* tungsten titanium vanadium oxide W2TiVO8 [Cmmm, #65]: MACE-MPA-0 (machine-learned potential) (remark: doubtful: it relaxed to a cell whose proportions differ from the given one's by over 8%) lowest optical phonon at the zone centre (negative if imaginary) -300.9 cm⁻¹
* sodium hydride NaH [I4/mmm, #139], neutral native H interstitial, +1% biaxial (001) strain, 32-atom supercell, H-rich conditions: DFT-PBEsol (remark: doubtful: it includes the strain energy of another functional's geometry) formation energy 1.70 eV
* CsLiBrCl [P4/nmm, #129]: revPBE+D3(BJ) bulk modulus 16 GPa
* Nowotny–Juza LiMgAs, neutral Mg vacancy, relative to the pure elements, supercell of 48 atoms: vdW-DF2 (remark: doubtful: it includes the strain energy of another functional's geometry) formation energy 2.88 eV